With r2SCAN, we obtain for orthorhombic Sr4GaAl3 in Pmm2 a permittivity at 633 nm (ε1) of -1.2 and a permittivity at 633 nm (ε2) of 11.

With r2SCAN shifted to the HSE06 gap, we obtain for rhombohedral Na4Y3CrS8 in R-3m a refractive index at long wavelengths of 2.29, an electronic permittivity of 5.23, a refractive index at 589 nm of 2.45, a birefringence at long wavelengths of 0.138, a birefringence at 589 nm of 0.194 and an onset of direct absorption at 1 per μm of 2.64 eV.

Calculations on tetragonal Y5Ga2Ge in I4/mcm with r2SCAN yield a wavelength (dip in reflectance) of 410 nm and a reflectance (dip in reflectance) of 34 %.

Calculations on monoclinic CsYP2Se4S3 in C2 with r2SCAN+rVV10 yield a distance to the next valence band of 0.20 eV.

With r2SCAN, we obtain for Y6AgAl3 in P21/m a computed band gap of 0.00 eV.

Calculations on the 189Os Mössbauer effect in monoclinic La3OsCl3 in P21/m with r2SCAN+rVV10 yield an isomer shift against a source of ¹⁸⁹Ir (Os) of -3.32 mm/s.

With r2SCAN, we obtain for monoclinic Li3Sn2 in P21/m a nearest neighbours (Li–Li) of 2.86 Å, a nearest neighbours (Li–Sn) of 2.89 Å and a nearest neighbours (Sn–Sn) of 2.96 Å.

With r2SCAN+rVV10, we obtain for RbTlAu2Se2 in Amm2 a shear modulus of 5.5 GPa, a Young's modulus of 15.1 GPa, a Poisson ratio of 0.37, a density of 7.84 g/cm³, a hydrostatic bulk modulus of 18.7 GPa and a universal anisotropy index of 14.

With r2SCAN+rVV10, we obtain for monoclinic C10H10O4 in P21/c a mean electron mass of 3.00 m_e.

With r2SCAN+rVV10, we obtain for tetragonal vanadium oxyphosphate in P4/n an electrons per atom (filled shells, V 3d) of 2.9, a band centre from the valence band top (filled shells, V 3d) of -3.57 eV, an electrons per atom (filled shells, P 3p) of 1.0, a band centre from the valence band top (filled shells, P 3p) of -5.20 eV, an electrons per atom (filled shells, O 2p) of 4.9 and a band centre from the valence band top (filled shells, O 2p) of -2.75 eV.

Calculations on monoclinic Tl3USe3 in P21/m with r2SCAN+rVV10 yield an electrons per atom (filled shells, Tl 6s) of 1.8, a band centre from the Fermi level (filled shells, Tl 6s) of -6.04 eV, an electrons per atom (filled shells, Tl 6p) of 1.1, an electrons per atom (filled shells, U 6d) of 2.1, an electrons per atom (filled shells, U 5f) of 3.1 and a band centre from the Fermi level (filled shells, U 5f) of -0.73 eV.

Calculations on tetragonal Sr3Sn4Bi in I4/mcm with r2SCAN yield a states at the Fermi level of 0.54 per eV per atom.

With HSE06, we obtain for orthorhombic Cs3Cu2Cl7 in Ccce a computed band gap of 2.60 eV.

Calculations on tetragonal Ti2MnFe in P4/mmm with r2SCAN yield a mean Bader charge (Ti) of 1.14 e, a mean Bader charge (Mn) of -1.00 e and a mean Bader charge (Fe) of -1.27 e.

With r2SCAN+rVV10, we obtain for tetragonal Na2InAlS4 in I-4 a quadrupole coupling size (Al) of 5.34 MHz, a highest NQR line (Al) of 1.60 MHz, a field gradient Vzz (S) of 8.01 ×10²¹ V/m², a field gradient's asymmetry (S) of 0.82, a quadrupole coupling size (S) of 13.4 MHz and a highest NQR line (S) of 7.43 MHz.

Calculations on monoclinic Ag6Al in C2/m with r2SCAN yield a reflectance (450 nm) of 61 %, a reflectance (550 nm) of 87 %, a reflectance (633 nm) of 91 % and a reflectance (650 nm) of 92 %.

With r2SCAN+U, we obtain for monoclinic BaSr7Mn3Ti5O24 in Cm a shear modulus of 121 GPa, a Young's modulus of 297 GPa, a Poisson ratio of 0.23, a density of 5.46 g/cm³, a hydrostatic bulk modulus of 183 GPa and a universal anisotropy index of 0.01.

With r2SCAN, we obtain for SrGa2Al2 in I4/mmm a states at the Fermi level per eV per atom of its element (Sr 4d) of 0.16, a states at the Fermi level per eV per atom of its element (Ga 4s) of 0.060, a states at the Fermi level per eV per atom of its element (Ga 4p) of 0.19 and a states at the Fermi level per eV per atom of its element (Al 3p) of 0.19.

With r2SCAN, we obtain for orthorhombic Nb2V2W in Cmcm a mean Bader charge (Nb) of 0.28 e, a mean Bader charge (V) of 0.22 e and a mean Bader charge (W) of -1.00 e.

With r2SCAN+rVV10, we obtain for Tl3NpSe4 in C2/c a mean Bader basin volume (Tl) of 29.3 Å³, a mean Bader basin volume (Np) of 20.8 Å³ and a mean Bader basin volume (Se) of 32.2 Å³.

With HSE06, we obtain for RbZnP3O9 in R32 a computed least direct gap of 6.95 eV and a computed band gap with spin-orbit coupling of 6.91 eV.

With r2SCAN, we obtain for TiFeAs in Pnma a states at the Fermi level of 0.50 per eV per atom.

Calculations on orthorhombic Rh2Zn5 in Pbam with r2SCAN yield an interband ε2 (0.5 eV) of 34, an interband ε2 (0.75 eV) of 18, an interband ε2 (1 eV) of 11, an interband ε2 (1.25 eV) of 14, an interband ε2 (1.5 eV) of 14 and an interband ε2 (2 eV) of 17.

Calculations on cubic CrFeCoSi in F-43m with r2SCAN yield an electrons per atom (filled shells, Cr 3d) of 5.2, a band centre from the Fermi level (filled shells, Cr 3d) of -2.33 eV, an electrons per atom (filled shells, Fe 3d) of 7.1, a band centre from the Fermi level (filled shells, Fe 3d) of -2.01 eV, an electrons per atom (filled shells, Co 3d) of 7.9 and a band centre from the Fermi level (filled shells, Co 3d) of -2.36 eV.

Calculations on ThAsS in P4/nmm with r2SCAN yield a mean Bader charge (Th) of 2.09 e, a mean Bader charge (As) of -0.75 e and a mean Bader charge (S) of -1.34 e.

With r2SCAN+rVV10, we obtain for monoclinic RbHg2PaBr6 in P21/c a field gradient Vzz (Rb) of -0.79 ×10²¹ V/m², a field gradient's asymmetry (Rb) of 0.25, a quadrupole coupling size (Rb) of 2.54 MHz, a highest NQR line (Rb) of 1.28 MHz, a field gradient Vzz (Pa) of 4.90 ×10²¹ V/m² and a field gradient's asymmetry (Pa) of 0.41.

With r2SCAN, we obtain for tetragonal NaLiTeF6 in P42nm a distance to the next valence band of 0.00 eV.

With r2SCAN, we obtain for tetragonal aluminium tantalate in I41md a field gradient Vzz (Al) of 0.30 ×10²¹ V/m², a field gradient's asymmetry (Al) of 0.12, a quadrupole coupling size (Al) of 1.05 MHz, a highest NQR line (Al) of 0.313 MHz, a field gradient Vzz (Ta) of 18.0 ×10²¹ V/m² and a field gradient's asymmetry (Ta) of 0.67.

With r2SCAN+rVV10, we obtain for Pb2SCl2 in P-3m1 a hole mass (in the ab plane) of 0.63 m_e and a hole mass (along c) of 1.4 m_e.

With r2SCAN, we obtain for hexagonal UPtGa in P-62m a bulk modulus of 126 GPa.

With r2SCAN, we obtain for orthorhombic CuTaSe3 in Pnma a mean electron mass of 1.10 m_e.

With r2SCAN, we obtain for orthorhombic Hf2CuC in Cmcm an interband ε2 (3 eV) of 13 and an interband ε2 (5 eV) of 8.6.